Simulation summary

- HfPo (11-20) surface (space group P63/mmc, hexagonal), 7.4 Å thick: PBEsol work function 3.68 eV